First-principles data

clean (111) facet of bixbyite-structured In2O3, surface In atom (bonded to 5 O, and to Cl of the adsorbate; 1.3 Å below the adsorbate-free surface's top heavy atom) beside intact adsorbed MoO2Cl2, surface coverage 0.56 nm⁻² | PBEsol ΔSCF on r2SCAN+rVV10 geometries (remark: its lab check passed, but had no case like this; its calibration, in a metal, may not carry over; at best metastable, as a reacted form is lower) | In 3d5/2 core-level binding energy (CLBE, from the surface's pre-adsorption vacuum level, aligned to one measured peak): 449.78 eV